(010) ZnBa₂Sb₂ surface (Ibam), Ba termination above Sb by r2SCAN+rVV10 => surface energy γ 0.42 J/m2